Calculated properties

RPBE predicts that H in an interstitial site at the Σ5 (310)[001] symmetric tilt grain boundary of fcc Cu (one H atom per 0.20 nm² of GB area, tension normal to the GB at 0 K, lateral lattice parameters fixed, 40-site bicrystal, minimum width 3.6 Å, GB spacing 12 Å) (remark: not checked against measurements) has a change in ideal tensile strength (ITS) with respect to the undoped grain boundary of -12.2 %.